Computed values

[r2SCAN+rVV10] TiN(100) (clean surface), surface Ti atom (bonded to 5 N, and to N of the adsorbate; 0.2 Å above the adsorbate-free surface's top heavy atom) beside the adsorbed product of the step SiH3(NiPr2) → SiH3* + NiPr2*, coverage 0.86 per nm² (remark: the product may have lower forms): minimum bond distance r_min(Ti–N) = 2.10 angstrom, maximum Ti–N bond length = 2.37 angstrom, Ti(surface)-N(adsorbate) bond distance = 1.95 angstrom